Computed values

compound & symmetry & functional & formation energy [eV/atom] & observed \\
\hline
V8Ga & R-3 & r²SCAN & -0.09 & - \\
Nb5Ni4P4 & I4/m & r²SCAN & -0.93 & - \\
CeCoSi3 & I4mm & r²SCAN & -0.65 & - \\
Cu3ScSe3 & R-3 & r²SCAN & -0.78 & - \\
monoclinic ScOF & P21/c & r²SCAN & -4.08 & - \\
AlB2-type tantalum diboride & P6/mmm & GGA-PBEsol & -0.72 & formation enthalpy -209.3 kJ/mol, or -0.7231 eV/atom (298 K) \\
ErFeF6 & Fm-3m & r²SCAN & -3.52 & - \\
CuTaF6 & P42/mcm & r2SCAN+rVV10 & -2.90 & - \\
erbium oxysulfide & P-3m1 & HSE06 & -3.42 & - \\
BaSrS2 & P4/mmm & HSE06 & -2.29 & - \\
CrNi4 & I4/m & revTPSS & -0.01 & - \\
Sc2TiO5 & Cmc21 & r2SCAN0 & -3.76 & - \\